compound & system & method & remark & result \\
\hline
tungsten- and nitrogen-doped TiO$_{2}$ anatase (1 W in place of titanium and 2 N in place of oxygen in 8 formula units) & lowest arrangement found, stress-free, space group Cm, the ideal anatase cell's axes a ≤ b & PBEsol & not checked against measurements & lattice constant a 3.754 angstrom; unit cell parameter b 3.857 angstrom; c 9.517 angstrom; volume per formula unit 34.45 Å³; largest absolute difference between a cell angle and 90° 0.7 ° \\
adsorbed layer of CN on Si-terminated Mo$_{3}$Si(110) & 1.35 nm² cell & rev-vdW-DF2 & not checked against measurements; the surface itself rearranges; at best metastable in rev-vdW-DF2; may be far too high, as forms that rebuild the surface were set aside & average formation energy ΔE$_{form}$ per adsorbed species at 13.3 adsorbates/nm², with gaseous CH$_{4}$, NH$_{3}$ and H$_{2}$ as references 2.94 eV \\
interstitial F at the coincidence interface of Al$_{3}$Sc(111) with Ta-terminated WC-type TaN(0001) & most stable interstitial site, one solute atom per 0.87 nm², matched at 1:4 surface cells, rotated by 0°, TaN strained by -1.6% and -1.6% & r²SCAN & not checked against measurements; an idealized interface, with no sites tried inside the TaN & segregation energy from the Al$_{3}$Sc lattice interior, interstitial reference site (negative = stable segregation) -0.29 eV \\
substitutional nitrogen impurity (N_O) in amorphous In-Ga-Zn-O of composition In:Ga:Zn = 3:1:1 & Fermi level at the conduction band minimum, against ½N2 and ½O2 & HISS & a learned potential made the glass; not checked against measurements, and a related check on crystals missed; a single hole may be bound too weakly & SD of E$_{form}$ over sites (charge state 0) 0.31 eV \\